1. monoclinic Ga₂O₃, rhenium on the gallium site, charge +4, on the Ga site with 4 O at 1.84 to 1.87 Å, atom: O with 1 Re at 1.75 Å, 1.7 Å from the defect: r2SCAN ΔSCF (remark: such values missed their lab check) initial-state contribution to the O 1s core-level shift relative to the same site in the perfect crystal 4.05 eV
2. a-ZrO₂-coated a-Al₂O₃, O atom (bonded to 3 Zr at 1.99 to 2.24 Å; 2.4 Å from the defect's centre; 0.7 Å into the amorphous ZrO2 from the interface) at an O vacancy (charge -1; spin moment 1 μB; 1.9 Å into the amorphous ZrO2 from the interface) in a stack: PBEsol ΔSCF on HSE06 geometries (remark: atoms' shifts narrowly missed their lab check; one small model of the interface) initial-state O 1s binding energy shift relative to the same atom in the defect-free structure 0.11 eV, screening part of the defect-induced O 1s core-level shift (same atom, with vs. without the defect) -0.20 eV
3. a-Al₂O₃-coated a-InGaZn₄O₇, O atom (bonded to 1 H at 0.97 Å, 3 Zn at 2.07 to 2.27 Å and 1 In at 2.39 Å; bonded to the added H; 7.0 Å into the amorphous InGaZn4O7 from the interface) at N on O's site with added H (charge +5; spin moment 1 μB; 6.7 Å into the amorphous InGaZn4O7 from the interface) in a stack: PBEsol ΔSCF on HSE06 geometries (remark: atoms' shifts narrowly missed their lab check; one small model of the interface; includes a wider rearrangement of the stack; an unsure alignment; atoms move off their sites) initial-state O 1s binding energy shift relative to the same atom in the defect-free structure 1.74 eV, screening part of the defect-induced O 1s core-level shift (same atom, with vs. without the defect) 0.69 eV
4. clean hexagonal La₂O₃(0001), surface O atom (bonded to O and 4 La; 2.3 Å below the adsorbate-free surface's top heavy atom) beside reacted XeF2 (split into Xe (on La) and 2 × F (on La)), 0.83 nm⁻² coverage: r2SCAN ΔSCF on r2SCAN+rVV10 geometries (remark: its lab check passed, but had no case like this; the substrate's O line converged slowly; other products may be lower) initial-state contribution to the substrate-referenced oxygen 1s binding-energy shift 2.49 eV
5. wurtzite ZnO(10-10) fluorinated to 11.9 F/nm², O atom (bonded to H and C; donating an H bond to O) of intact adsorbed hexafluoroacetylacetone (enol), 0.75 nm⁻² coverage: r2SCAN ΔSCF on r2SCAN+rVV10 geometries (remark: its lab check passed, but had no case like this; the surface is metastable, as it has a lower form; at best metastable, as a reacted form is lower; a bond of the surface opens) initial-state contribution to the substrate-referenced oxygen 1s binding-energy shift 2.00 eV
6. monoclinic HfO2 [P21/c], Cd on Hf's site, charge 0, atom: O with 1 O at 1.49 Å and 3 Hf at 2.21 to 2.27 Å, 4.5 Å from the defect: r2SCAN ΔSCF (remark: such values missed their lab check) initial-state contribution to the O 1s core-level shift relative to the same site in the perfect crystal 3.03 eV
7. (101) face of alpha-cristobalite SiO₂ carrying 4.9 hydroxyls per square nanometre as single silanols, O atom (in C8H24N4O3Ta; bonded to 2 O) of the adsorbed product of the step O-Ta(NMe2)4* + O3 → O-Ta(NMe2)3(NMeCH2-OOOH)* (earlier: Ta(NMe2)5 binds at O-H and loses NMe2 as HNMe2), 0.61 nm⁻² coverage: r2SCAN ΔSCF on r2SCAN+rVV10 geometries (remark: not checked against measurements; the product may have lower forms) initial-state part of the O 1s shift (relative to O bonded to 2 O in gaseous O3) -4.46 eV
8. SiO₂ on strain-relaxed Si₀.₇₅Ge₀.₂₅(001), O atom (bonded to 2 Si at 1.62 to 1.68 Å with an angle of 116°; 3.0 Å from the defect's centre; 0.4 Å into the amorphous SiO2 from the interface) at a Ge dangling bond (backed by two Si and one Ge) (charge 0; spin moment 1 μB; 1.4 Å into the Si0.75Ge0.25 from the interface) in a stack: PBEsol ΔSCF on HSE06 geometries (remark: atoms' shifts narrowly missed their lab check; one small model of the interface; the alloy is an ordered stand-in) initial-state O 1s binding energy shift relative to the same atom in the defect-free structure 0.01 eV, screening part of the defect-induced O 1s core-level shift (same atom, with vs. without the defect) -0.04 eV
9. a-Al₂O₃ (7.2 F/nm²), surface O atom (bonded to O and 3 Al; 3.6 Å below the adsorbate-free surface's top heavy atom) beside reacted F2 (split into 2 × F (on Al)), 0.90 nm⁻² coverage: r2SCAN ΔSCF on r2SCAN+rVV10 geometries (remark: its lab check passed, but had no case like this; one small patch, and a learned potential made the glass; the surface is metastable, as it has a lower form; other products may be lower) initial-state contribution to the substrate-referenced oxygen 1s binding-energy shift 2.19 eV
10. a-Al₂O₃-coated a-InGa₃Zn₂O₈, O atom (bonded to 1 Al at 1.76 Å, 1 Zn at 2.00 Å and 1 In at 2.11 Å; 2.4 Å from the defect's centre; 1.8 Å into the amorphous InGa3Zn2O8 from the interface) at N on O's site with added H (charge +4; spin moment 2 μB; 0.4 Å into the amorphous InGa3Zn2O8 from the interface) in a stack: PBEsol ΔSCF on HSE06 geometries (remark: atoms' shifts narrowly missed their lab check; one small model of the interface; includes a wider rearrangement of the stack; an unsure alignment) O 1s binding energy shift due to initial-state effects, relative to the line averaged over the interior of the amorphous InGa₃Zn₂O₈ before the defect is introduced -0.10 eV, final-state contribution to the O 1s core-level shift relative to the mean line inside defect-free amorphous InGa₃Zn₂O₈ 0.10 eV
11. β-Si₃N₄ (0001) with surface densities of 6.0 nm⁻² for NH₂ and 6.0 nm⁻² for NH, O atom (in C5CrO5; bonded to C; 2.4 Å above the adsorbate-free surface's top heavy atom; one of 4 alike) of the adsorbed product of the step Cr(CO)6 → Cr(CO)5* + CO, 0.67 nm⁻² coverage: r2SCAN ΔSCF on r2SCAN+rVV10 geometries (remark: not checked against measurements; the product may have lower forms) ΔBE_initial(O 1s) vs. O bonded to C in Cr(CO)₆(g) -1.62 eV
12. hydroxyl-covered monoclinic ZrO₂(-111) with a bridging OH density of 4.5 × 10¹⁴ cm⁻², O atom (bonded to N, and to Zr of the surface) of intact adsorbed N2O, 0.75 nm⁻² coverage: r2SCAN ΔSCF on r2SCAN+rVV10 geometries (remark: its lab check passed, but had no case like this) initial-state contribution to the substrate-referenced oxygen 1s binding-energy shift 4.00 eV
13. a-ZrO₂-coated a-SiO₂, O atom (bonded to 3 Zr at 1.96 to 2.18 Å; 3.3 Å from the defect's centre; 1.5 Å into the amorphous ZrO2 from the interface) at an O vacancy (charge +1; spin moment 1 μB; 2.8 Å into the amorphous ZrO2 from the interface) in a stack: PBEsol ΔSCF on HSE06 geometries (remark: atoms' shifts narrowly missed their lab check; one small model of the interface; includes a wider rearrangement of the stack; atoms move off their sites) initial-state O 1s binding energy shift relative to the same atom in the defect-free structure 0.59 eV, screening part of the defect-induced O 1s core-level shift (same atom, with vs. without the defect) 0.03 eV
14. bare (110) face of GaAs, O atom (bonded to 2 O) of intact adsorbed O3, 0.74 nm⁻² coverage: r2SCAN ΔSCF on r2SCAN+rVV10 geometries (remark: not checked against measurements; at best metastable, as a reacted form is lower; a bond of the surface opens) initial-state part of the O 1s shift (relative to O bonded to 2 O in gaseous O3) -4.48 eV
15. Al₂O₃/GaAs(001) stack (Ga-terminated substrate), O atom (bonded to 1 Al at 1.81 Å and 2 Ga at 1.91 Å; 1.9 Å from the defect's centre; 0.3 Å into the amorphous Al2O3 from the interface) at a Ga dangling bond (backed by two As and one O) (charge 0; spin moment 1 μB; 0.5 Å into the GaAs from the interface) in a stack: PBEsol ΔSCF on HSE06 geometries (remark: atoms' shifts narrowly missed their lab check; one small model of the interface) initial-state O 1s binding energy shift relative to the same atom in the defect-free structure -0.01 eV, screening part of the defect-induced O 1s core-level shift (same atom, with vs. without the defect) -0.18 eV